Mn in Fm-3m | SevenNet-0 (machine-learned potential) | bulk modulus B_0 253 GPa [expt.: Mn (α, I-43m): bulk modulus = 120 GPa]
LaYTi2Se6 in Fm-3m | SevenNet-0 (machine-learned potential) | bulk modulus B_0 48 GPa